First-principles data

Crystal, Symmetry, System, Functional, Remark, Result
diamond cubic silicon, Fd-3m, "B_Si–Fe_i pair, spin magnetic moments of 4 and 3 μB in charge states +1 and 0, respectively", HSE06, such values missed their lab check, emission FWHM at 0 K for electron capture in charge state +1 0.12 eV
cubic diamond (carbon), -, "Be_C–v_C pair, spin magnetic moments of 1 and 2 μB in charge states -1 and -2, respectively", HISS, such values missed their lab check, emission FWHM at 0 K for electron capture in charge state -1 0.34 eV
HZO (HfZrO4), Pc, "Au_Hf, spin magnetic moments of 1 and 0 μB in charge states 0 and -1, respectively", DD-r2SCAN, such values missed their lab check, emission FWHM at 0 K for electron capture in charge state 0 0.53 eV
monoclinic HfO2, P21/c, "Ti on Hf's site next to interstitial Li, net spin 0 μB at charge +1 and 1 μB at charge 0", DD-r2SCAN, the host also self-traps holes; such values missed their lab check, FWHM at 0 K of the luminescence from hole capture by a centre of charge 0 0.50 eV
monoclinic zirconium oxide, P2_1/c, "Se_O, O site in a shell of 3 Zr, mean radius 2.09 Å, charge states 0 and -1 with net moments of 0 μB and 1 μB respectively", DD-r2SCAN, the host also self-traps holes; such values missed their lab check, FWHM at 0 K of the luminescence from hole capture by a centre of charge -1 0.53 eV
A-lanthanum(III) oxide, -, "Co_La, spin magnetic moments of 5 and 4 μB in charge states +1 and 0, respectively", HSE06, such values missed their lab check, emission FWHM at 0 K for electron capture in charge state +1 0.49 eV
alpha-aluminium oxide, R-3c, "Ta_Al, spin magnetic moments of 1 and 2 μB in charge states +1 and 0, respectively", HSE06, such values missed their lab check, emission FWHM at 0 K for electron capture in charge state +1 0.73 eV; FWHM at 0 K of the luminescence from hole capture by a centre of charge 0 0.70 eV
w-aluminum nitride, -, "Si_Al–v_N pair, net magnetization 1 μB (q = -1), 0 μB (q = -2), metastable geometry for q = -1", HISS, one charge is never the lowest (negative U); such values missed their lab check, FWHM at 0 K of the luminescence from hole capture by a centre of charge -2 0.49 eV
3C-SiC, F-43m, "vacancy of C, net spin 1 μB at charge +1 and 0 μB at charge 0", HSE06, such values missed their lab check, FWHM at 0 K of the luminescence from hole capture by a centre of charge 0 0.43 eV
wurtzite gallium(III) nitride, P6_3mc, "v_Ga–F_i pair, spin magnetic moments of 1 and 0 μB in charge states -1 and -2, respectively", r2SCAN, the spin is unsure; such values missed their lab check, FWHM at 0 K of the luminescence from hole capture by a centre of charge -2 0.29 eV
beta-gallia, -, "C_O–H_i pair, O site in a shell of 3 Ga, mean radius 1.91 Å, charge states 0 and -1 with net moments of 1 μB and 0 μB respectively", r2SCAN, one charge is never the lowest (negative U); the host also self-traps holes; such values missed their lab check, FWHM at 0 K of the luminescence from hole capture by a centre of charge -1 0.50 eV
zinc-blende GaP, F-43m, "Ag on Ga's site, net spin 3 μB at charge +1 and 2 μB at charge 0", r2SCAN, the spin is unsure; a lower electronic state was found; one charge would lose its carrier to a band; such values missed their lab check, emission FWHM at 0 K for electron capture in charge state +1 0.12 eV